Calculated properties

With r²SCAN, we obtain for InSr2NbO6 [P4/mmm, No. 123] (remark: doubtful: it includes the strain energy of another functional's geometry) a formation energy of -2.77 eV per atom.
Calculations on Na2VTeO6 [R3, No. 146] with PBE+U yield a volume of 12.9 Å³ per atom.
Measurements on unstrained SiC (6H, P63mc) find a hole mass of 1 m_e (single overall value). Calculations on moissanite-6H (SiC) (+1.6% biaxial strain parallel to (0001), zero out-of-plane strain) with GGA-PBEsol (remark: doubtful: the result may have an error that comes from the set-up or the analysis) yield a hole mass (harmonic mean over directions) of 0.493 m_e.
Calculations on Sc2InN3 [C2/m, No. 12] (shear strain of +4.5% between the [010] and [100] directions) with MACE-MPA-0 (machine-learned potential) yield an energy relative to the unstrained cell of 10.39 meV/atom and a shear stress of 6.194 GPa.
With WC, we obtain for a sheet of InGaSe2 a calculated smallest direct gap of 1.782 eV.
With PET-OMAD-S (machine-learned potential), we obtain for δ-MoN [P6_3mc, No. 186] (-0.5% (0001) biaxial strain) an energy relative to the unstrained cell of 0.814 meV/atom and a mean in-plane stress, positive in tension of -2.700 GPa.
With GW (G₀W₀@PBE), we obtain for MgCdZnO3 [P3m1, No. 156] (+1.5% strain applied along the [0001] axis) a calculated band gap of 1.13 eV.
When Ni (Fm-3m) is measured, the saturation moment per atom is 0.6 μB (fcc). Calculations on Ni with optB86b-vdW yield a net magnetic moment of 0.64 μB per atom.